formula, symmetry, theory, bulk modulus [GPa], measured
Tl2HgSnSe4, I-42m, r2SCAN+rVV10, 31, -
BiCo2O6, P-31m, r²SCAN, 127, -
LiGdCu2Sb2, P-3m1, r²SCAN, 72, -
Ta4NiGa, P4/mcc, r²SCAN, 214, -
cubic BaF2, Fm-3m, r2SCAN+rVV10, 64, bulk modulus 57 GPa
CaMg2As2, P-3m1, r2SCAN+rVV10, 56, -
Ni3Ir, I4/mmm, r²SCAN, 243, -
SrPt3Ge, P4/nmm, r²SCAN, 133, -